DFT results

With HSE12s, we obtain for CSe₂ [P4₂/mnm, tetragonal] (pressurized to 0.5 GPa) a calculated minimum direct band gap of 2.781 eV. With GFN1-xTB (tight binding), we obtain for Nb₇Cr [I4/mmm, tetragonal] a bulk modulus of 122 GPa. With r2SCAN, we obtain for Nb₆MoCo₅ [Immm, orthorhombic] a net spin moment of 0.74 μB/atom. Calculations on ordered Hf₀.₈Ti₀.₂S₀.₂Se₁.₈ [Cm, monoclinic] with HSE06+D3 yield a calculated minimum direct band gap of 1.010 eV. Calculations on Fe10CoPd [C2/m] (-1% uniaxial strain along [010]) with PBEsol yield a calculated energy gap of 0.00 eV. With HSE06, we obtain for RbZn₄P₃ [R3̄m, rhombohedral] a calculated energy gap of 1.06 eV. With EAM (force field), we obtain for L10 NiFe [P4/mmm] (+3% uniaxial strain along [100]) (remark: not the ground state) an elastic strain energy of 5.067 meV per atom and a longitudinal stress in uniaxial tension (+) or compression (−) of 4.459 GPa. With DD-RSH-CAM, we obtain for NaSrRhF₆ [P312, trigonal] a calculated minimum direct band gap of 9.422 eV. With BEEF-vdW, we obtain for In₆AlSb₇ [R3m, rhombohedral] (ε = +1.5% along [11̄00], all other strain components zero) an elastic strain energy of 1.578 meV per atom and a longitudinal stress in uniaxial tension (+) or compression (−) of 0.925 GPa. With EAM (force field), we obtain for AgPtCu₂ [P2/c, monoclinic] (+2% (001) biaxial strain, out-of-plane dimension fixed) an elastic strain energy of 9.331 meV per atom and a half-trace of the in-plane stress tensor (compression negative) of 5.135 GPa. With r2SCAN, we obtain for Ba3Au2Zn2P4 [P-3m1] (at 6 GPa) an atomic volume of 22.5 Å3/atom. With HISS+SOC, we obtain for Ta₆IrRh [Pm3̄, cubic] (lattice parameters set to Mo₆IrRh values) a density of electronic states g(E) within roughly 0.2 eV on either side of the Fermi level of 0.271 states/eV per atom. With r2SCAN, we obtain for CdCeCu₂ [P6₃/mmc, hexagonal] a calculated energy gap of 0.00 eV. Calculations on GeSi4C [Imm2] with r2SCAN yield an atomic volume of 16.9 Å3/atom. Calculations on TaAg₆Al₅ [Cmmm, orthorhombic] with rev-vdW-DF2 yield a density of electronic states g(E) within roughly 0.4 eV on either side of the Fermi level of 0.392 states/eV per atom. With PET-OMat-S (machine-learned potential), we obtain for Ba6AlSbP [P-6] a bulk modulus of 22 GPa.